| Crystal | Space group | Case | Functional | Remark | Formation energy [eV] |
|---|---|---|---|---|---|
| LaBi₂FeO₆ | R3, No. 146 | neutral V_Bi (3-fold site), 30-atom cell, from the pure elements | r2SCAN | doubtful: it includes the strain energy of another functional's geometry | 4.5 |